First-principles data

## hexagonal BiPb$_{2}$ in P6/mmm
SevenNet-0 (machine-learned potential) results
ΔH$_{f}$: 0.04 eV/atom

## orthorhombic PbSi$_{3}$Ge$_{4}$ in Amm2
PBE results
mean atomic volume: 24.5 Å³ per atom

## tetragonal LaLiSb$_{2}$O$_{7}$ in I$\bar{4}$m2, -4.5% (001) biaxial strain, out-of-plane dimension fixed
LDA results
strain energy: 47.23 meV/atom
mean in-plane stress σ$_{∥}$ (positive = tensile): -13.52 GPa

## Fe2Co4GePb in P4/mmm
PBE results
DOS within ~0.2 eV of E$_{F}$: 0.705 states/eV per atom
spin polarisation near the Fermi level: -34.57 %
highest spin moment of any atom: 2.803 μ_B